DFT results

According to PET-MAD-S 1.6 (machine-learned potential), MgSn2P2 (space group R-3m, rhombohedral) has a C44 of 30.87 GPa, a Voigt-Reuss-Hill Poisson ratio ν_VRH of 0.221, a longitudinal sound velocity v_l (polycrystalline) of 4.139 km s⁻¹, an aggregate shear-wave velocity V_S of 2.477 km s⁻¹ and a θ_D from elastic constants of 288.8 K.

According to SevenNet-0 (machine-learned potential), ordered Cs2.5K0.5As (space group P-6m2, hexagonal) has a C44 of 5.04 GPa, a Voigt-Reuss-Hill Poisson ratio ν_VRH of 0.335, a longitudinal sound velocity v_l (polycrystalline) of 2.032 km s⁻¹, an aggregate shear-wave velocity V_S of 1.012 km s⁻¹ and a θ_D from elastic constants of 92.61 K.

At the optPBE-vdW level, Sc3Tl (space group Pm-3m, cubic) shows a C44 of 30.21 GPa, a Voigt-Reuss-Hill Poisson ratio ν_VRH of 0.311, a longitudinal sound velocity v_l (polycrystalline) of 3.984 km s⁻¹, an aggregate shear-wave velocity V_S of 2.088 km s⁻¹ and a θ_D from elastic constants of 243.7 K.

According to MACE-MPA-0 (machine-learned potential), AgAlPbTe4 (space group I-4) has a C44 of 9.08 GPa, a Voigt-Reuss-Hill Poisson ratio ν_VRH of 0.353, a longitudinal sound velocity v_l (polycrystalline) of 2.269 km s⁻¹, an aggregate shear-wave velocity V_S of 1.082 km s⁻¹ and a θ_D from elastic constants of 110.2 K.

According to SevenNet-l3i5 (machine-learned potential), Ag2CuAl3 (space group P4/mmm, tetragonal) (at the lattice parameters of Rh2CuAl3) has a C44 of 66.58 GPa and a Voigt-Reuss-Hill Poisson ratio ν_VRH of 0.429.

According to PET-OMat-S (machine-learned potential), CaMgGe (space group P-62m, hexagonal) has a C44 of 41.54 GPa, a Voigt-Reuss-Hill Poisson ratio ν_VRH of 0.174, a longitudinal sound velocity v_l (polycrystalline) of 5.470 km s⁻¹, an aggregate shear-wave velocity V_S of 3.437 km s⁻¹ and a θ_D from elastic constants of 394.1 K.

According to SevenNet-l3i5 (machine-learned potential), Cr5Cu (space group P4/mmm, tetragonal) has a C44 of 73.00 GPa, a Voigt-Reuss-Hill Poisson ratio ν_VRH of 0.370, a longitudinal sound velocity v_l (polycrystalline) of 5.936 km s⁻¹, an aggregate shear-wave velocity V_S of 2.696 km s⁻¹ and a θ_D from elastic constants of 397.4 K.

According to PET-MAD-S 1.6+D3(BJ) (machine-learned potential), ordered In0.75Ga0.25Se (space group R3m, rhombohedral) has a C44 of 9.98 GPa and a Voigt-Reuss-Hill Poisson ratio ν_VRH of 0.266.

At the r2SCAN meta-GGA level, BeMnO2 (space group I-42d, tetragonal) (remark: not the ground state) shows a C44 of 103.7 GPa, a largest local spin magnetic moment μ_spin of 4.457 Bohr magnetons, a Voigt-Reuss-Hill Poisson ratio ν_VRH of 0.328, a longitudinal sound velocity v_l (polycrystalline) of 7.764 km s⁻¹, an aggregate shear-wave velocity V_S of 3.932 km s⁻¹ and a θ_D from elastic constants of 617.4 K.

At the PET-OMat-S (machine-learned potential) level, Mn2Zr2CSi2 (space group I4/mmm, tetragonal) shows a C44 of 77.08 GPa, a Voigt-Reuss-Hill Poisson ratio ν_VRH of 0.249, a longitudinal sound velocity v_l (polycrystalline) of 6.776 km s⁻¹, an aggregate shear-wave velocity V_S of 3.918 km s⁻¹ and a θ_D from elastic constants of 536.8 K.

According to PET-OMAD-S (machine-learned potential), ZrGaZn2 (space group I4/mmm, tetragonal) has a C44 of 15.99 GPa, a Voigt-Reuss-Hill Poisson ratio ν_VRH of 0.373, a longitudinal sound velocity v_l (polycrystalline) of 4.173 km s⁻¹, an aggregate shear-wave velocity V_S of 1.878 km s⁻¹ and a θ_D from elastic constants of 247.6 K.

According to MACE-MPA-0 (machine-learned potential), In3AuAl3Ge2 (space group P-62m) has a C44 of 11.46 GPa, a Voigt-Reuss-Hill Poisson ratio ν_VRH of 0.412, a longitudinal sound velocity v_l (polycrystalline) of 3.255 km s⁻¹, an aggregate shear-wave velocity V_S of 1.260 km s⁻¹ and a θ_D from elastic constants of 154.3 K.

According to MACE-MPA-0 (machine-learned potential), Pt8Zr (space group I4/mmm) has a C44 of 95.59 GPa, a Voigt-Reuss-Hill Poisson ratio ν_VRH of 0.360, a longitudinal sound velocity v_l (polycrystalline) of 4.233 km s⁻¹, an aggregate shear-wave velocity V_S of 1.980 km s⁻¹ and a θ_D from elastic constants of 262.8 K.

At the GGA-PBEsol level, MgZrCo2 (space group Fm-3m, cubic) shows a C44 of 79.25 GPa, a Voigt-Reuss-Hill Poisson ratio ν_VRH of 0.287, a longitudinal sound velocity v_l (polycrystalline) of 5.931 km s⁻¹, an aggregate shear-wave velocity V_S of 3.242 km s⁻¹ and a θ_D from elastic constants of 445.4 K.

At the PET-OMat-S (machine-learned potential) level, Ru3Co2Al5 (space group R-3m, rhombohedral) shows a C44 of 98.01 GPa, a Voigt-Reuss-Hill Poisson ratio ν_VRH of 0.262, a longitudinal sound velocity v_l (polycrystalline) of 6.740 km s⁻¹, an aggregate shear-wave velocity V_S of 3.831 km s⁻¹ and a θ_D from elastic constants of 541.3 K.

At the PET-OMAD-S (machine-learned potential) level, Au2In4Pb (space group I4mm, tetragonal) shows a C44 of 7.93 GPa, a Voigt-Reuss-Hill Poisson ratio ν_VRH of 0.435, a longitudinal sound velocity v_l (polycrystalline) of 2.350 km s⁻¹, an aggregate shear-wave velocity V_S of 0.796 km s⁻¹ and a θ_D from elastic constants of 94.50 K.